BeO (11−20) (wurtzite structure) with an Al (001) overlayer by r2SCAN+rVV10 (remark: this method failed a lab check: a work of adhesion's change between two substrates) -> work of separation 0.330 J/m², work of adhesion (at most twice the metal's surface energy) 0.332 J/m², contact angle 136 degrees
SiO2 (I-42d) by HSE06 -> calculated band gap 7.71 eV; vs lab value: SiO2 (quartz, P3121): band gap = 9.0 eV (approximate)
L12 Ni₃Ge by r2SCAN -> shear modulus 99 GPa, Young's modulus 257 GPa
Pt₃In₂Sn (P6/mmm) by r2SCAN -> shear modulus 47 GPa, Young's modulus 127 GPa
Fm-3m BaS(100) on R-3 Y6WO12(01-12), fit 2 by r2SCAN+rVV10 -> work of separation 0.931 J/m², shortest distance across 2.54 Å, interface dipole 1.25 eV
fcc Al (110)/tetragonal ZnF₂ (100), coincidence cell 3 by r2SCAN+rVV10 -> shortest distance across 1.73 Å, interface dipole -0.897 eV
monolayer phosphorene on HfN(100) by r2SCAN+rVV10 with HSE06 band edges (remark: this method failed a lab check: a barrier's change between two contacts, against spectra) -> electron barrier 0.150 eV, hole barrier 1.37 eV
Hf₅ZnB₈ (R-3m) by r2SCAN -> bulk modulus 203 GPa
trigonal TiSe₂ (0001)/trigonal Ta₂C (0001) by r2SCAN+rVV10 -> work of separation 2.31 J/m², shortest distance across 2.52 Å, contact potential 0.491 eV
Pm-3m YZn(110) on Fm-3m GeTe(110) by r2SCAN+rVV10 (remark: this method failed a lab check: work of separation) -> work of separation 1.89 J/m²
Na₃Mg₂Zn₂Al₃S₁₀ (I-42d) by r2SCAN -> net moment 0.00 μB/atom
PtSeTe/PtSSe heterobilayer by r2SCAN+rVV10 -> binding energy 14.9 meV/Å², spacing 3.63 Å, interface dipole -0.138 eV
Fm-3m HfN(100) on Fm-3m SrO(100) by r2SCAN+rVV10 -> shortest distance across 2.19 Å, interface dipole 2.29 eV
Pnma Sr2Si(100) on Pm-3m LaAlO3(110) by r2SCAN+rVV10 with HSE06 band edges -> valence offset (film less substrate) 4.26 eV, conduction offset (film less substrate) 0.184 eV
hexagonal BeO (0001)A/grossite CaAl₄O₇ (100) interface, coincidence cell 2 by r2SCAN+rVV10 with HSE06 band edges -> valence offset (film less substrate) -1.57 eV, conduction offset (film less substrate) 2.15 eV
cubic GaP (110)/orthorhombic InS (100) interface by r2SCAN+rVV10 with HSE06 band edges -> valence offset (film less substrate) 1.43 eV, conduction offset (film less substrate) 1.76 eV
Fm-3m Li2O(111) on Fm-3m SrF2(111) by r2SCAN+rVV10 -> work of separation 0.330 J/m², shortest distance across 1.99 Å, interface dipole -0.120 eV
orthorhombic ZnGeN₂ (100)/hexagonal MoTe₂ (0001) interface by r2SCAN+rVV10 with HSE06 band edges -> valence offset (film less substrate) -1.36 eV, conduction offset (film less substrate) 0.691 eV
rhombohedral Sb (0001)/hexagonal AlN (11-20) by r2SCAN+rVV10 -> shortest distance across 2.21 Å, interface dipole -0.0215 eV
W₆RuC₇ (P-6m2), partner: Ni(001) by r2SCAN -> work of adhesion to Ni(001) by r2SCAN 5.84 J/m², wetting ratio with Ni(001) by r2SCAN 1.14
interface of Ga₀.₃₁₂₅Al₀.₆₈₇₅N with Ga₀.₀₆₂₅Al₀.₉₃₇₅N, coherently strained to (0001)-oriented GaN by HSE06+SOC -> electron barrier from the first layer into the second 0.404 eV, calculated first layer's gap 4.45 eV, calculated second layer's gap 4.93 eV
Al₂O₃ (100) (β-gallia structure) with a Nb (110) overlayer by r2SCAN+rVV10 (remark: this method failed a lab check: a work of adhesion's change between two substrates) -> work of separation 0.840 J/m², work of adhesion (at most twice the metal's surface energy) 0.842 J/m², contact angle 131 degrees
cubic InAs (110)/orthorhombic LaYO₃ (100), coincidence cell 2 by r2SCAN+rVV10 -> work of separation 1.28 J/m², shortest distance across 2.13 Å, interface dipole 0.915 eV
trigonal CaI₂ (0001)/orthorhombic GeSe (100) by r2SCAN+rVV10 -> work of separation 0.222 J/m², shortest distance across 3.80 Å, interface dipole -0.127 eV